We ran PET-OMAD-S+D3(BJ) (machine-learned potential) on a sheet of Ga2SeS (P-3m1) (1 layer) and found that its cleaving energy is 0.47 J/m².

We ran PET-MAD-S 1.6+D3(BJ) (machine-learned potential) on a sheet of alpha-MgCl2 (R-3m) (4 layers) and found that its cleaving energy is 0.22 J/m².

We ran PBE+D3(BJ) on an ultrathin sheet of vanadium(IV) sulfide (P-3m1, no. 164) (2 layers) and found that its cleaving energy is 0.65 J/m².

When a sheet of CuSe (P4/nmm) (3 layers) is calculated with PBE+D3(BJ), the cleaving energy is 0.80 J/m².

When a sheet of ScVAs2Br2 (Pm) (1 layer) is calculated with MACE-MPA-0+D3(BJ) (machine-learned potential), the cleaving energy is 0.39 J/m².

When an ultrathin sheet of WMoS3Se (Pm, no. 6) (1 layer) is calculated with PBE+D3(BJ), the cleaving energy is 0.55 J/m².

When an ultrathin sheet of SO6I2 (C2/c, no. 15) (2 layers) is calculated with LDA, the cleaving energy is 0.33 J/m².

When an ultrathin sheet of WMoSe4 (Pmma, no. 51) (1 layer) is calculated with PET-MAD-S 1.6+D3(BJ) (machine-learned potential), the cleaving energy is 0.44 J/m².

When a sheet of 1T-SnSe2 (P-3m1) (4 layers) is calculated with PBE+D3(BJ), the cleaving energy is 0.37 J/m².

We ran PBE+D3(BJ) on an ultrathin sheet of Sc2SeTe2 (R3m, no. 160) (1 layer) and found that its cleaving energy is 0.41 J/m².

We ran rev-vdW-DF2 on a sheet of rhombohedral graphite (C) (R-3m) (2 layers) and found that its cleaving energy is 0.38 J/m².

We ran PET-OMAD-S+D3(BJ) (machine-learned potential) on an ultrathin sheet of antimony(III) sulfide (C2/m, no. 12) (2 layers) and found that its cleaving energy is 0.55 J/m².

We ran r²SCAN+D3(BJ) on a sheet of LiOH (P4/nmm) (4 layers) and found that its cleaving energy is 0.46 J/m².

When a sheet of Hf2SSe3 (Pm) (1 layer) is calculated with r²SCAN+D3(BJ), the cleaving energy is 0.33 J/m².

When a sheet of W3S5Te (Cm) (2 layers) is calculated with PET-MAD-S 1.6+D3(BJ) (machine-learned potential), the cleaving energy is 0.47 J/m².

We ran PET-OMat-S+D3(BJ) (machine-learned potential) on an ultrathin sheet of Sb2SeTe2 (R3m, no. 160) (3 layers) and found that its cleaving energy is 0.50 J/m².

We ran PBE+D3(BJ) on an ultrathin sheet of TiVSnS6 (Cm, no. 8) (2 layers) and found that its cleaving energy is 0.49 J/m².

When an ultrathin sheet of TiPS3 (R-3, no. 148) (2 layers) is calculated with PBE+D3(BJ), the cleaving energy is 0.44 J/m².

When a sheet of SnTe (R-3m) (3 layers) is calculated with rev-vdW-DF2, the cleaving energy is 0.27 J/m².

When a sheet of TiS2 (P-3m1) (5 layers) is calculated with PBE+D3(BJ), the cleaving energy is 0.57 J/m².

When a sheet of MoSeTe (P-3m1) (2 layers) is calculated with vdW-DF-cx, the cleaving energy is 0.45 J/m².

When an ultrathin sheet of tantalum(IV) selenide (P63/mmc, no. 194) (2 layers) is calculated with optB88-vdW, the cleaving energy is 0.42 J/m².

We ran LDA on an ultrathin sheet of 1T-titanium(IV) selenide (P-3m1, no. 164) (1 layer) and found that its cleaving energy is 0.30 J/m².

We ran rev-vdW-DF2 on an ultrathin sheet of SnPtS2Se2 (P2/m, no. 10) (1 layer) and found that its cleaving energy is 0.30 J/m².